Computed values

When Co on Si's site in CoSi2 (space group Fm-3m) is calculated with DFT (PBEsol), the Co defect site moment along the supercell's total magnetic moment is 0.89 μB.

We ran DFT (PBEsol) on Co on the Al site in ZrAl<sub>3</sub> (space group I4/mmm) (Al sublattice 4d, Strukturbericht D0_23) (remark: it's magnetic in only some functionals) and found that its Co defect site moment along the supercell's total magnetic moment is 0.00 μB.